Simulation summary

formula & space group & case & method & calculated band-gap energy [eV] \\
\hline
As$_4$Ga$_4$InSb & Cm & (010) slab, 8.2 Å thin film & HSE06 & 1.55 \\